fluorite-type CuAl2 (Fm-3m) by r²SCAN → lattice constant a 5.735 Å, density 4.138 g/cm³, mean distance to the nearest neighbour 2.483 Å, mean distance from Cu to its 8 nearest neighbours 2.483 Å [experimental value: CuAl2 (θ, I4/mcm): density 4.36 g/cm³]
Rh2CuAl (Fm-3m) by r²SCAN → lattice constant a 5.919 Å, density 9.493 g/cm³, mean distance to the nearest neighbour 2.563 Å
Ag2GaBO4 (I-4) by r²SCAN → lattice constant a 4.894 Å, lattice constant c 7.507 Å, density 6.654 g/cm³, mean distance to the nearest neighbour 1.758 Å, mean distance from Ag to its 4 nearest neighbours 2.395 Å
orthorhombic Au2ZnSiS4 (Pmn21) by r²SCAN → lattice constant a 7.430 Å, lattice constant b 7.094 Å, lattice constant c 6.423 Å, density 6.040 g/cm³, mean distance to the nearest neighbour 2.218 Å
Ba4N2HBr (R-3m) by r²SCAN → lattice constant a 4.076 Å, lattice constant c 44.45 Å, density 5.127 g/cm³, mean distance to the nearest neighbour 2.895 Å
zinc-blende BeSe by r²SCAN → lattice constant a 5.162 Å, density 4.249 g/cm³, mean distance to the nearest neighbour 2.235 Å, shortest distance from Be to its first shell of neighbours 2.235 Å, longest distance from Be to its first shell of neighbours 2.235 Å [experimental value: a = 5.148 Å (zinc blende, 298 K), density 4.315 g/cm³ (sphalerite)]
Ga4AsPSb2 (I-4) by HSE → lattice constant a 5.859 Å, lattice constant c 11.65 Å, density 5.216 g/cm³, mean distance to the nearest neighbour 2.465 Å, shortest distance from Ga to its first shell of neighbours 2.394 Å, longest distance from Ga to its first shell of neighbours 2.647 Å
Hf3TaN4 (Pmm2), +0.75% uniaxial strain along [100] by r²SCAN → lattice constant a 3.117 Å, lattice constant b 5.447 Å, lattice constant c 5.357 Å, density 14.10 g/cm³, mean distance to the nearest neighbour 2.233 Å, shortest distance from Hf to its first shell of neighbours 2.242 Å